DFT results

[MACE-MPA-0 (machine-learned potential)] tetragonal KRuF₂Cl₂ (space group P4/mmm): cell volume per atom = 21.7 Å3/atom
[TASK] Ba2CoPO6 (space group Fm-3m), spins alternating (111) planes: density of states within about 0.4 eV of the Fermi energy = 0.321 states/eV per atom, maximum site-projected spin moment = 2.958 μB